DFT results

Calculations on an inhibitor layer of methanesulfonic acid (bound by MeSO3H → CH3SO3* + ½ H2) on clean Cu(111) (1.48 nm² surface unit cell) with RPBE//r2SCAN+rVV10 (remark: r2SCAN+rVV10 missed its lab check on layers' densities and losses) yield a saturation coverage, until sites run out or further molecules gain over 0.8 eV less than the first of 4.0 molecules per nm². With optB88-vdW//r2SCAN+rVV10, we obtain for an inhibitor layer of acetic acid (bound by AcOH + OH* → C2H3O2* + H2O) on Cu2O(100) with 5.6 bridging OH/nm² (model of native copper oxide) (1.43 nm² surface unit cell) (remark: r2SCAN+rVV10 missed its lab check on layers' densities and losses) a saturation coverage, until sites run out or further molecules gain over 0.7 eV less than the first of 5.6 molecules per nm².